HfO₂/SiO₂ on strained Si₀.₇₅Ge₀.₂₅(001) lattice-matched in plane to Si, O atom (bonded to 2 Si at 1.61 to 1.64 Å with an angle of 128°; 3.8 Å from the defect's centre; 0.9 Å into the amorphous SiO2 from the Si0.75Ge0.25/SiO2 interface at the channel's upper face) at P on Si's site with added H (charge 0; 1.9 Å into the Si0.75Ge0.25 from the Si0.75Ge0.25/SiO2 interface at the channel's upper face) in a stack by r2SCAN ΔSCF on HSE06 geometries (remark: atoms' shifts narrowly missed their lab check; one small model of the interface; the alloy is an ordered stand-in) → O 1s core-level shift relative to the same atom in the defect-free structure -0.17 eV
amorphous ternary oxide containing indium and zinc in a mole ratio of 1 to 3, O atom (neighbours In at 2.16 Å (which has 5 O), In at 2.21 Å (5 O), In at 2.32 Å (5 O), Zn at 2.48 Å (5 O); 1.65 Å from the defect) at an O vacancy (charge +2; the missing O was bonded to 3 In and 1 Zn; nearest metals In at 2.0 Å, Zn at 2.3 Å, In at 2.4 Å, In at 2.7 Å and In at 3.5 Å) by LAK ΔSCF on r2SCAN geometries (remark: not checked against measurements; a learned potential made the glass; includes a lasting rearrangement of the glass; without the cell's charged background, about 0.2 eV higher per unit of positive charge) → O 1s BE shift vs. mean O BE of the defect-free film -0.15 eV
amorphous In-Ga-Zn oxide (In:Ga:Zn = 2:3:1), O atom (neighbours Ga at 1.83 Å (which has 4 O), Ga at 1.92 Å (4 O), In at 2.36 Å (6 O), Zn at 2.42 Å (5 O)), defect-free, quenched sample 7 by r2SCAN ΔSCF (remark: not checked against measurements; a learned potential made the glass) → O 1s BE shift vs. mean O BE of the defect-free film 0.40 eV
a-ZrO₂/a-Al₂O₃ stack, O atom (bonded to 3 Zr at 1.96 to 2.27 Å; 1.7 Å from the defect's centre; 0.5 Å into the amorphous ZrO2 from the interface) at an O vacancy (charge +2; 0.9 Å into the amorphous Al2O3 from the interface) in a stack by HSE06 ΔSCF (remark: atoms' shifts narrowly missed their lab check; one small model of the interface; includes a wider rearrangement of the stack; atoms move off their sites) → O 1s core-level shift relative to the same atom in the defect-free structure 0.90 eV
(101) surface of α-cristobalite SiO₂ with a single-silanol density of 4.9 nm⁻², O atom (in C13H17O4Zr; bonded to 2 O) of the adsorbed product of the step O-Zr(MeCp)2(OMe)* + O3 → O-Zr(MeCp)(OMe)(MeCpO3)* (earlier: Zr(MeCp)2Me(OMe) binds at O-H and loses Me as CH4), θ = 0.61 nm⁻² by PBEsol ΔSCF on r2SCAN+rVV10 geometries (remark: not checked against measurements; the product may have lower forms; less sure, as electrons probably drifted into a level that the hole pulls down) → O 1s binding energy shift referenced to O bonded to 2 O in the free O₃ molecule -6.88 eV
amorphous ternary oxide containing indium and zinc in a mole ratio of 1 to 1, O atom (neighbours Zn at 1.97 Å (which has 4 O), In at 2.09 Å (4 O), In at 2.16 Å (6 O), Zn at 2.23 Å (4 O); 2.84 Å from the defect) at an O vacancy (charge 0; the missing O was bonded to 3 In; nearest metals In at 2.0 Å, In at 2.3 Å, In at 2.6 Å, Zn at 3.2 Å and Zn at 3.3 Å) by r2SCAN ΔSCF (remark: not checked against measurements; a learned potential made the glass; it may ionize in a larger cell) → O 1s BE shift vs. mean O BE of the defect-free film 0.10 eV
a-HfO₂/a-InGaZn₄O₇ stack, O atom (bonded to 3 Zn at 1.98 to 2.08 Å and 1 In at 2.15 Å; 2.9 Å from the defect's centre; 5.7 Å into the amorphous InGaZn4O7 from the interface) at an O vacancy (charge 0; 5.5 Å into the amorphous InGaZn4O7 from the interface) in a stack by PBEsol ΔSCF on HSE06 geometries (remark: atoms' shifts narrowly missed their lab check; one small model of the interface) → O 1s core-level shift relative to the same atom in the defect-free structure 0.00 eV, initial-state term of ΔEB(O 1s) relative to the same atom in the defect-free model 0.12 eV, core-hole screening contribution to the O 1s shift with respect to the same atom in the absence of the defect -0.12 eV
bare (100)-oriented germanium surface with asymmetric dimers in a primitive (2×2) pattern, O atom (bonded to C, and to Ge of the surface; accepting an H bond from O) of intact adsorbed hexafluoroacetylacetone (enol), θ = 0.78 nm⁻² by PBEsol ΔSCF on r2SCAN+rVV10 geometries (remark: not checked against measurements) → ΔEB(O 1s) vs. O bonded to C in gas-phase Hhfac -2.39 eV
hydroxylated hexagonal La₂O₃(0001) surface at a coverage of 10.0 OH nm⁻², O atom (in C5H7O2; bonded to C, and to La of the surface) of reacted acetylacetone (enol) (split into C5H7O2 (on La) and H (on O)), θ = 0.83 nm⁻² by HSE06 ΔSCF on r2SCAN+rVV10 geometries (remark: not checked against measurements; one of several forms of this termination; the surface is metastable, as it has a lower form; other products may be lower; a little less sure, as it converged slowly) → O 1s core-electron binding energy (CEBE) shift referenced to O attached to C in an isolated Hacac molecule -2.14 eV
hydroxylated m-HfO₂(-111) surface with terminal OH, bridging OH and H₂O coverages of 2.3, 2.3 and 2.3 nm⁻², O atom (bonded to C, and to Hf of the surface) of intact adsorbed Mo(CO)6, θ = 0.76 nm⁻² by PBEsol ΔSCF on r2SCAN+rVV10 geometries (remark: not checked against measurements) → shift in O 1s binding energy from O bonded to C in gaseous hexacarbonylmolybdenum -0.56 eV
α-Al₂O₃, Hf_Al-Ga_Al, charge -1, atom: O with 2 Al at 1.77 to 1.78 Å and 1 Hf at 2.03 Å, 2.0 Å from the defect by HSE06 ΔSCF on r2SCAN geometries (remark: such values missed their lab check) → O 1s core-level shift relative to the perfect crystal -1.61 eV
cubic Y2O3 (space group Ia-3), Al on Y's site next to a vacancy of O, charge 0, on the Y site with 6 O at 2.25 to 2.33 Å, atom: O with 1 Al at 1.84 Å and 3 Y at 2.31 to 2.42 Å, 1.8 Å from the defect by r2SCAN ΔSCF (remark: such values missed their lab check) → O 1s core-level shift relative to the perfect crystal 0.17 eV, initial-state component of the oxygen 1s XPS chemical shift, referenced to the defect-free host 0.17 eV, final-state contribution to the O 1s core-level shift relative to the perfect crystal 0.00 eV